Simulation summary

HSE06 gives an O vacancy near the a-Al2O3/ZnO(11-20) interface (a-Al2O3 side, 2.1 Å from interface 1, site with 3 Al nearest neighbors) (remark: one site in one model; one charge is only metastable; a charge may be bound only by the small cell; this method missed its lab check) a (+1/0) charge transition level above the VBM of ZnO of 3.25 eV, an energy from the +1/0 defect transition level up to the ZnO CBM of -0.73 eV, an E(+1/0) − EV, with EV of amorphous Al2O3 of 3.12 eV and an E_CBM(a-Al2O3) − ε(+1/0) of 2.32 eV.